the reaction of liquid water with SiH(GeH₃)F-H (a cluster model of SiGe) that breaks the Si-H bond (neat H₂O, associative path, 3 added explicit H₂O) was studied in r²SCAN-D4/SMD//B3LYP-D4 (remark: this method missed its lab check), where its complexation free energy at 25 °C (reactant complex minus separated reactants) equals 19.0 kJ/mol, its free energy of activation from the separated reactants to the first transition state at 25 °C (Si–O bond formation with 2 hydrogen transfers) equals 53.0 kJ/mol, its G(adduct intermediate) − G(separated reactants) at 25 °C equals 52.3 kJ/mol, its Gibbs free energy of TS2 (Si–H bond cleavage with H transfer) relative to the separated reactants at 25 °C equals 52.6 kJ/mol and its relative Gibbs energy of the post-reaction complex (25 °C, separated reactants as zero) equals -68.7 kJ/mol.
Within LC-ωPBE-D3(BJ)/SMD//B3LYP-D4, Si–N bond cleavage in Si(NH₂)₃-NHSiH₃ (a silicon nitride cluster model) by HF₂⁻ with NH₄⁺ in aqueous solution (1 M pre-complexed etchant, +3 explicit H2O, associative route) (remark: this method missed its lab check) is found to have a complexation free energy at 25 °C (reactant complex minus separated reactants) of 5.6 kJ/mol, a G_rel of the 1st TS (forming Si–F bond, 25 °C, zero at separated reactants) of 16.5 kJ/mol, a free-energy difference at 25 °C (first intermediate, an adduct, minus separated reactants) of -36.8 kJ/mol, a free energy of intermediate 2 (an adduct) with respect to the isolated reactants at 25 °C of -11.6 kJ/mol, a ΔG(TS3, H transfer) vs. separated reactants at 25 °C of 4.1 kJ/mol and an Int3 adduct free energy vs. free reactants (25 °C) of 3.9 kJ/mol.
Within LC-ωPBE-D3(BJ)/SMD//B3LYP-D4, the aqueous cleavage of the Sn-O bond of Sn(CH3)(OH)2-OSn(OH)2CH3 (a cluster model of a tin-oxo resist) by F⁻ (3 additional explicit H₂O, etchant at 1 mol L⁻¹, path starting with binding of the new group at the metal center) (remark: this method missed its lab check; includes the metal's uptake of water; the metal may hold too few waters; forms with a further bridge, which can be much lower, were left out) is found to have a complexation free energy at 25 °C (reactant complex minus separated reactants) of 20.1 kJ/mol, a Gibbs energy with respect to the infinitely separated reactants of the intermediate with the bond intact and a new group other than water coordinated to the metal at 25 °C of -24.2 kJ/mol, a G_rel(TS2) at 25 °C (Sn–O bond rupture, isolated reactants = 0) of 12.1 kJ/mol and a relative Gibbs energy of the post-reaction complex (25 °C, separated reactants as zero) of 4.5 kJ/mol.
Within DLPNO-CCSD(T)/CBS//B3LYP-D4 plus ωB97M-V/SMD solvation, NH₂O⁻-induced splitting of Si(OH)₂F-OSiH₃ (SiO₂ model cluster) at its Si–O bond under aqueous conditions (3 added explicit waters, c(etchant) = 1 mol/L, along the associative path) (remark: this method missed its lab check) is found to have a complexation free energy at 25 °C (reactant complex minus separated reactants) of -39.8 kJ/mol, a G_rel of the 1st TS (forming Si–O bond, 25 °C, zero at separated reactants) of 0.5 kJ/mol, a G(adduct intermediate) − G(separated reactants) at 25 °C of -31.1 kJ/mol, a G_rel(TS2) at 25 °C (Si–O bond rupture, isolated reactants = 0) of 27.5 kJ/mol and a relative Gibbs energy of the post-reaction complex (25 °C, separated reactants as zero) of -11.5 kJ/mol.